Calculated properties

Within r2SCAN, Al2MgGeN4 (space group I-42m, no. 121) (temperature: 500) is found to have a κ_L,c(500 K) from DFT (r2SCAN) + phonon BTE of 47.50 W/m·K.